Q: What does r2SCAN meta-GGA give for monoclinic MnSc2GeSi in C2/m?
A: The shear modulus of elasticity is 72.8 GPa, the elastic modulus (E) is 175 GPa, the lateral contraction ratio ν is 0.20, the ρ is 4.65 g/cm3, the hydrostatic bulk modulus is 97.5 GPa and the universal anisotropy index A^U is 0.09.

Task: estimate the r²SCAN+rVV10 result for monoclinic sulfuric acid in C2/c.
Answer: shear modulus of elasticity 12.5 GPa, elastic modulus (E) 30.9 GPa, lateral contraction ratio ν 0.23, ρ 2.24 g/cm3, hydrostatic bulk modulus 17.1 GPa and universal anisotropy index A^U 2.6

Q: What does r2SCAN meta-GGA give for monoclinic Sn3GaAg in C2/m?
A: The shear modulus of elasticity is 8.2 GPa, the elastic modulus (E) is 23.4 GPa, the lateral contraction ratio ν is 0.42, the ρ is 6.92 g/cm3, the hydrostatic bulk modulus is 47.7 GPa and the universal anisotropy index A^U is 3.3.

Task: estimate the r2SCAN meta-GGA result for tetragonal Ru2GeSi in P4/mmm.
Answer: shear modulus of elasticity 100 GPa, elastic modulus (E) 266 GPa, lateral contraction ratio ν 0.33, ρ 9.67 g/cm3, hydrostatic bulk modulus 256 GPa and universal anisotropy index A^U 0.99

Q: What does r2SCAN meta-GGA give for trigonal In2Ag2CaBa in P-3m1?
A: The shear modulus of elasticity is 12.5 GPa, the elastic modulus (E) is 34.0 GPa, the lateral contraction ratio ν is 0.36, the ρ is 6.03 g/cm3, the hydrostatic bulk modulus is 37.6 GPa and the universal anisotropy index A^U is 1.4.

Q: What does r2SCAN meta-GGA give for Rb2MoO3(SeO3) in Pnma?
A: The shear modulus of elasticity is 16.5 GPa, the elastic modulus (E) is 40.9 GPa, the lateral contraction ratio ν is 0.24, the ρ is 4.20 g/cm3, the hydrostatic bulk modulus is 26.2 GPa and the universal anisotropy index A^U is 0.38.

Q: What does r2SCAN meta-GGA give for tetragonal PtPd3Ca2Si4 in P-4m2?
A: The shear modulus of elasticity is 35.6 GPa, the elastic modulus (E) is 96.8 GPa, the lateral contraction ratio ν is 0.36, the ρ is 6.74 g/cm3, the hydrostatic bulk modulus is 115 GPa and the universal anisotropy index A^U is 1.2.

Task: estimate the r2SCAN meta-GGA result for Mn2FeZnN in P4/mmm.
Answer: shear modulus of elasticity 79.7 GPa, elastic modulus (E) 202 GPa, lateral contraction ratio ν 0.27, ρ 6.88 g/cm3, hydrostatic bulk modulus 142 GPa and universal anisotropy index A^U 0.13